Simulation summary

ordered PtSSe₀.₅Te₀.₅ (space group Cm, #8), -3% uniaxial deformation along [100] | DFT (LDA) | volume 18.7 Å3/atom
zinc-blende SiGe (space group F-43m) | GFN1-xTB (tight binding) | volume 23.1 Å3/atom